Calculated properties

(101)-oriented alpha-cristobalite SiO₂ with 4.9 Q3 Si-OH surface sites per nm², band of the O-H stretch of OH bonded to Hf (the 3rd highest in wavenumber of 3 such; one mode per cell) at the reacting site after the step O-Hf(NEtMe)(OH)2* + H2O → O-Hf(OH)3* + HNEtMe (earlier: Hf(NEtMe)4 binds at O-H and loses NEtMe as HNEtMe, then H2O replaces the grafted group's NEtMe with OH, releasing HNEtMe (twice)), A_cell = 1.6 nm² by r2SCAN+rVV10 (remark: not checked against measurements; the product may have lower forms) => I_IR per cell (E ⊥ surface) 22 km/mol
otherwise H-covered Si(001)-2×1, band of the bend of GeH bonded to Ge and two Si (2 modes per cell) at the reacting site after the step SiH3CH3(g) → SiH2CH3* + H* (at the two atoms of one dimer (bare Ge and bare Ge)), 2.4 nm² cell by r2SCAN+rVV10 (remark: not checked against measurements; the product may have lower forms) => I_IR per cell (E ⊥ surface) 0.5 km/mol